Simulation summary

AcKS₂ in R3̄m, start: r²SCAN by G0W0@r2SCAN => lowest direct r2SCAN+G0W0 bandgap 4.74 eV, G₀W₀/r²SCAN gap difference Eg(direct) − Eg(fundamental) 0.21 eV